formula & case & method & remark & activation barrier (from the adsorbed state) [eV] & transition-state energy (relative to the separated reactants) [eV] & reverse barrier [eV] \\
\hline
Si(100)-(2×1):H with one H on each dimer atom & etch step H2O2(g) → H2O (near the surface, with no covalent bond to it) + O (on the site's own Si and its neighbour Si), with the surface's Si-Si (the named bond) parted (the first reaction of H2O2 near the Si-Si dimer bond of (*Si)2(*SiH)Si(OH)), cell area 1.18 nm² & RPBE//r2SCAN+rVV10 & r2SCAN+rVV10 missed its lab check on barriers; another bond may react more easily & 0.69 & 0.69 & 5.49 \\